{"formula": "Sc₈Te", "sg": "P6̄2m", "xc": "HSE", "density of electronic states g(E) within roughly 0.2 eV on either side of the Fermi level [states/eV per atom]": 0.709}
{"formula": "(110)-oriented quaternary Heusler CoMnRhSn surface", "case": "4.3 Å thick film", "xc": "GGA-PBEsol", "density of electronic states g(E) within roughly 0.2 eV on either side of the Fermi level [states/eV per atom]": 0.954, "spin polarisation in the vicinity of the Fermi level [%]": -7.19, "maximum local spin moment [μ_B]": 3.519}
{"formula": "(001)-oriented Au₁₂Ge surface", "sg": "Im3̄", "case": "11.5 Å thick film", "xc": "r²SCAN", "remark": "doubtful", "density of electronic states g(E) within roughly 0.2 eV on either side of the Fermi level [states/eV per atom]": 0.362}
{"formula": "(100)-oriented Cu₂La₃Sn₂ surface", "sg": "Immm", "case": "10.9 Å thick film", "xc": "r²SCAN", "density of electronic states g(E) within roughly 0.2 eV on either side of the Fermi level [states/eV per atom]": 0.797, "spin polarisation in the vicinity of the Fermi level [%]": 31.63, "maximum local spin moment [μ_B]": 0.348}
{"formula": "Pb₃Th", "case": "(111)-cut slab, film thickness ~11 Å", "xc": "r²SCAN", "density of electronic states g(E) within roughly 0.2 eV on either side of the Fermi level [states/eV per atom]": 0.727}
{"formula": "(112̄0)-oriented F₆NbZn surface", "sg": "P312", "case": "10.0 Å thick film", "xc": "r²SCAN", "density of electronic states g(E) within roughly 0.2 eV on either side of the Fermi level [states/eV per atom]": 0.977}
{"formula": "(101)-oriented Cr₂Rh₃Zn surface", "sg": "P4/mmm", "case": "11.3 Å thick film", "xc": "r²SCAN", "density of electronic states g(E) within roughly 0.2 eV on either side of the Fermi level [states/eV per atom]": 0.865, "spin polarisation in the vicinity of the Fermi level [%]": 58.56, "maximum local spin moment [μ_B]": 3.693}
{"formula": "Ag₂InZr", "sg": "P4mm", "xc": "r²SCAN+D3(BJ)-ATM", "density of electronic states g(E) within roughly 0.2 eV on either side of the Fermi level [states/eV per atom]": 0.549, "mean carrier speed at the Fermi energy [10⁵ m/s]": 5.199}
{"formula": "(112̄0)-oriented delta-Al₃Ni₂ surface", "case": "4.0 Å thick film", "xc": "LDA", "density of electronic states g(E) within roughly 0.2 eV on either side of the Fermi level [states/eV per atom]": 0.707}
{"formula": "(110)-oriented CuMgRhSn surface", "sg": "F4̄3m", "case": "11.1 Å thick film", "xc": "r²SCAN", "density of electronic states g(E) within roughly 0.2 eV on either side of the Fermi level [states/eV per atom]": 0.402}
{"formula": "(100)-oriented AlCa₂F₈ surface", "sg": "C2/m", "case": "13.1 Å thick film", "xc": "GGA-PBEsol", "density of electronic states g(E) within roughly 0.2 eV on either side of the Fermi level [states/eV per atom]": 1.016}
{"formula": "(010)-oriented CaN₃Ti₂ surface", "sg": "Immm", "case": "4.1 Å thick film", "xc": "r²SCAN", "density of electronic states g(E) within roughly 0.2 eV on either side of the Fermi level [states/eV per atom]": 0.474}
{"formula": "B₄CrW₃", "sg": "Imm2", "xc": "rev-vdW-DF2", "density of electronic states g(E) within roughly 0.2 eV on either side of the Fermi level [states/eV per atom]": 0.443}
{"formula": "(010)-oriented Al₅SrZn₂ surface", "sg": "Immm", "case": "18.3 Å thick film", "xc": "WC", "density of electronic states g(E) within roughly 0.2 eV on either side of the Fermi level [states/eV per atom]": 0.364}
{"formula": "(112̄0)-oriented AsBi₂S surface", "sg": "R3̄m", "case": "4.0 Å thick film", "xc": "r²SCAN", "density of electronic states g(E) within roughly 0.2 eV on either side of the Fermi level [states/eV per atom]": 0.365}
{"formula": "FeScZr₂", "case": "(001)-cut slab, ~8 Å thick, indexed on the ordered crystal's axes, outermost Fe replaced by Ru", "xc": "GGA-PBEsol", "density of electronic states g(E) within roughly 0.2 eV on either side of the Fermi level [states/eV per atom]": 1.342}
{"formula": "Ag₂LaZn₂", "case": "(100)-cut slab, ~8 Å thick, indexed on the ordered crystal's axes, outermost Ag replaced by Cu", "xc": "HSE", "remark": "doubtful", "density of electronic states g(E) within roughly 0.2 eV on either side of the Fermi level [states/eV per atom]": 0.437}
{"formula": "Nb₃S₄", "sg": "P3̄m1", "xc": "vdW-DF3-opt2", "density of electronic states g(E) within roughly 0.2 eV on either side of the Fermi level [states/eV per atom]": 0.330}
{"formula": "AlCo₂U₂", "sg": "P4/mbm", "xc": "HSEsol", "density of electronic states g(E) within roughly 0.2 eV on either side of the Fermi level [states/eV per atom]": 0.604}
{"formula": "(112̄0)-oriented Ba₂CuP₂Pd surface", "sg": "P6̄m2", "case": "4.2 Å thick film", "xc": "r²SCAN", "density of electronic states g(E) within roughly 0.2 eV on either side of the Fermi level [states/eV per atom]": 0.466}
{"formula": "Fe5Ni7", "sg": "C2/m", "case": "(100) surface, 5.3 Å film", "xc": "PBEsol+SOC", "density of electronic states g(E) within roughly 0.2 eV on either side of the Fermi level [states/eV per atom]": 1.117, "maximum local spin moment [μ_B]": 2.943, "highest atom-resolved orbital moment mL in absolute value [μ_B]": 0.067}
{"formula": "(110)-oriented CrMnV₂ surface", "sg": "Fm3̄m", "case": "8.1 Å thick film", "xc": "HSE", "density of electronic states g(E) within roughly 0.2 eV on either side of the Fermi level [states/eV per atom]": 0.618}
{"formula": "Ca₃GaZn₂", "sg": "P4/mmm", "xc": "GGA-PBEsol", "density of electronic states g(E) within roughly 0.2 eV on either side of the Fermi level [states/eV per atom]": 0.524, "VRH shear modulus G [GPa]": 26.90, "Hill Young's modulus EH [GPa]": 65.65, "c11 [GPa]": 58.20, "c12 [GPa]": 31.69, "c13 [GPa]": 26.83}
{"formula": "Ti2PSe2", "sg": "R-3m", "case": "sheet, 2 layers", "xc": "HISS", "density of electronic states g(E) within roughly 0.2 eV on either side of the Fermi level [states/eV per atom]": 0.319}